Simulation summary

Compound	Symmetry	Method	ΔHf [eV atom⁻¹]
K2Na3Cl5	I4/mmm	PET-OMAD-S (machine-learned potential)	-1.87